h-BN (space group #194), nitrogen monovacancy next to magnesium replacing boron, at the measured lattice, charge +1, spin 1/2, about Cs symmetry, nucleus: N with 2 B at 1.42 Å and 1 Mg at 1.98 Å, with the most spin, mean of 2 alike by DD-PBE0 on HSE06 geometries => isotropic ¹⁴N hfcc 45.0 MHz, axial part b of the ¹⁴N hyperfine interaction (A∥ = a_iso + 2b) 21.3 MHz, ¹⁴N NQCC 2.17 MHz, net unpaired spin inside the atomic Voronoi polyhedron 0.408 electrons
wurtzite AlN (space group #186), zinc replacing aluminum next to oxygen replacing nitrogen, charge +1, spin 1/2, about Cs symmetry, nucleus: N with 4 Al at 1.88 to 1.90 Å, 2.96 Å from the atom with the most spin by hybrid DFT (HSE06) => isotropic ¹⁴N hfcc 2.12 MHz, axial part b of the ¹⁴N hyperfine interaction (A∥ = a_iso + 2b) 2.67 MHz, ¹⁴N NQCC 0.37 MHz, EFG asymmetry parameter η 0.06, net unpaired spin inside the atomic Voronoi polyhedron 0.047 electrons, spin-up minus spin-down s occupation in the atom's PAW sphere 0.001 electrons
alpha-GaN, hydrogen in an interstitial position next to calcium replacing gallium, charge +1, spin 1/2, about C1 symmetry, nucleus: N with 4 Ga at 1.92 to 1.96 Å, 2.92 Å from the atom with the most spin by r2SCAN on HSE06 geometries (remark: in a test radical the isotropic part was over 25% off the all-electron value) => isotropic ¹⁴N hfcc 4.34 MHz, axial part b of the ¹⁴N hyperfine interaction (A∥ = a_iso + 2b) 4.02 MHz